First-principles data

With DD-PBE0 on HSE06 geometries, we obtain for a nearest-neighbor La_{Hf}–V_{O} pair in monoclinic HfO2 in P21/c, No. 14 (charge 0, spin 1/2, on the O site with 3 Hf at a mean 2.08 Å, about C1 symmetry, nucleus: O with 4 Hf at 2.15 to 2.29 Å, 2.17 Å from the atom with the most spin) an isotropic ¹⁷O hyperfine coupling a of -18.9 MHz, an axial ¹⁷O hyperfine coupling b (A∥ = a + 2b) of -5.57 MHz, a quadrupole coupling eQVzz/h of ¹⁷O of 0.55 MHz and a net spin on the atom (in its Voronoi cell) of 0.087 electrons.

Calculations on B in place of one Ir atom in the top plane of the stepped Ir(211) surface (B relaxes off the site) with BEEF-vdW on rescaled rev-vdW-DF2 geometries (remark: the same calculation in rev-vdW-DF2 missed its lab check on pure metals) yield a substitution energy (B taken from gaseous BH3 minus 3/2 H2, Ir returned to solid Ir) of -1.25 eV and a segregation energy (from the like site 4.6 Å deep, negative if this site is favored) of -1.97 eV.

Calculations on a slab model of the orthorhombic Pca21 ZrO2 (001) surface (free-standing, 6 cation layers) (1×2 slab, polar c axis, OH⁻ and H⁺ adsorbed on the positive and negative faces respectively, 2 of each per 53 Å² cell) with HSE06 on r2SCAN+rVV10 geometries (remark: not checked against measurements) yield a surface energy (mean of both faces, relative to the crystal and free H2O at 0 K) of 1.08 J/m2, an energy relative to the bulk monoclinic (P21/c) phase and free H2O at 0 K of 364.0 meV per cation and an energy of the crystal that it was cut from relative to the bulk monoclinic (P21/c) phase of 62.7 meV per cation.

With HSE, we obtain for wurtzite AlN with Be on 8.33% of the cation sites and O on 8.33% of the anion sites (stress-free, one quasi-random Al44Be4N44O4 cell) (remark: the same calculation in r2SCAN+rVV10 missed its lab check) an electromechanical coupling kt² of 8.0 %.

With transition-state theory on r2SCAN+rVV10, we obtain for the reaction [C2H3O2]* + Ru(C6H6)(chd) → [C2H3O2]Ru(C6H6)* + chd (Ru(C6H6)(chd) = (benzene)(1,3-cyclohexadiene)ruthenium) at a full inhibitor layer of acetic acid (bound by AcOH → C2H3O2* + ½ H2; 7.6 per nm²), less one molecule per cell, on pristine Ru(0001) (1.57 nm² slab cell, gas phase at 10 Pa) (remark: not checked against measurements; from a constrained structure, not a true saddle; with estimated vibrations) a log10 of the net rate per site in s⁻¹, ignoring competing reactions (150 °C) of -27.9, a log10 of the net rate per site in s⁻¹, ignoring competing reactions (250 °C) of -22.4 and a log10 of the net rate per site in s⁻¹, ignoring competing reactions (350 °C) of -18.8.

Calculations on the reaction TaF5(g) + 5/2 [AlH(CH3)2]2(g) → Ta(s) + 1/2 Al(CH3)3(g) + 4 Al(CH3)2F(g) + 1/2 Al(CH3)F2(g) + 5/2 H2(g) with optB88-vdW//rev-vdW-DF2 (remark: this method missed its lab check, putting depositions too far uphill) yield an electronic reaction energy of 0.00 eV, a reaction free energy with each gas at 1 bar (200 °C) of -3.11 eV, a reaction free energy with each gas at 1 bar (300 °C) of -3.71 eV and a reaction free energy with each gas at 1 bar (400 °C) of -4.32 eV.

With scalar-relativistic r2SCAN, we obtain for an isolated pair of neutral Cr and Mn atoms (lowest electronic state found) a highest occupied orbital energy (0.5 Å apart) of -4.00 eV, a highest occupied orbital energy (0.6 Å apart) of -3.02 eV, a highest occupied orbital energy (0.7 Å apart) of -3.00 eV, a highest occupied orbital energy (0.8 Å apart) of -3.16 eV, a highest occupied orbital energy (0.9 Å apart) of -3.30 eV and a highest occupied orbital energy (1 Å apart) of -3.37 eV.

With r²SCAN, we obtain for wurtzite ZnS containing 8.33 at.% magnesium relative to total cations (σ = 0, monodomain, single SQS configuration, Zn44Mg4S48) (remark: not checked against measurements) a piezoelectric constant d33 of 2.3 pm/V, a piezoelectric constant d31 of -1.5 pm/V, a piezoelectric constant d15 of -4.2 pm/V and a piezoelectric constant d33,f of a clamped film (along c) of 1.44 pm/V.